DFT results

[PBEsol] InAl2P2As (P63mc): heat of formation = -0.38 eV atom⁻¹
[r2SCAN] YFe₄As₂ (P4₂/mnm) (remark: doubtful): heat of formation = -0.46 eV atom⁻¹
[HSE06] Sr₄Ag (I4/m) (remark: doubtful: it includes the strain energy of another functional's geometry): heat of formation = -0.06 eV atom⁻¹
[vdW-DF-cx] Sc₆S₅ (C2/m) (remark: doubtful: it includes the strain energy of another functional's geometry): heat of formation = -1.93 eV atom⁻¹
[vdW-DF3-opt2] Pd₂Pt₃Te (C2/m): heat of formation = -0.06 eV atom⁻¹
[N12] Sc2Pd5PtSi (Cm) (remark: doubtful: it includes the strain energy of another functional's geometry): heat of formation = -0.82 eV atom⁻¹
[r2SCAN] Hf2Nb2TiC5 (R-3m): heat of formation = -0.96 eV atom⁻¹
[r²SCAN+D3(BJ)-ATM] Rh₆Al₆Si₂Ge (R-3) (remark: doubtful: it includes the strain energy of another functional's geometry): heat of formation = -0.81 eV atom⁻¹
[PET-OMat-S (machine-learned potential)] Sc₅HfZn₆ (Cmmm): heat of formation = -0.34 eV atom⁻¹
[MACE-MPA-0 (machine-learned potential)] Fe₄Pt₅ (I4/mmm): heat of formation = -0.17 eV atom⁻¹
[r2SCAN] Y₆As₄PBi (C2/m): heat of formation = -1.70 eV atom⁻¹
[HSE06] Zn3Sn5O8 (P4mm) (remark: doubtful: it includes the strain energy of another functional's geometry): heat of formation = -1.16 eV atom⁻¹